| compound | symmetry | case | method | result |
|---|---|---|---|---|
| (100)-oriented La6ZnIn surface | #139 | 10.6 Å film | r²SCAN | mean distance to the nearest neighbour 3.302 Å; distance between the film's outermost nuclei 8.525 Å; shortest distance between two atoms 3.208 Å |
| VPt12Zn3 | P4/mmm | - | GGA-PBEsol | formation energy -0.39 eV per atom |
| ZnCd5O6 | #157 | - | B1WC | energy of mixing from ZnO and CdO in the P63mc structure 6.977 meV/atom |
| Ta3Al2 | #127 | - | r²SCAN | lattice constant a 6.941 Å; lattice constant c 3.478 Å; density 11.83 g/cm³; mean distance to the nearest neighbour 2.583 Å; shortest distance between two atoms 2.465 Å |